At the DFT-HSE06 level, β-VO(SO4) (Pnma, orthorhombic) shows a computed band gap of 3.4 eV.